Computed values

formula  space group  system  theory  cleavage energy [J/m²]
HfSe2  R-3m  sheet, 4 layers  rVV10  0.38
Hf3S5Te  P31m, No. 157  two-dimensional crystal, 2 ML  PET-OMat-S+D3(BJ) (machine-learned potential)  0.40